Calculated properties

r2SCAN predicts that Hf₄CoNi [No. 97] has a Curie temperature of 93 K, a mean field temperature of 136 K, a Curie Weiss temperature of 136 K and a magnon bandwidth of 110 meV.
r2SCAN gives Ag₂Mg₂AsO₆ [No. 12] a Curie temperature of 39 K.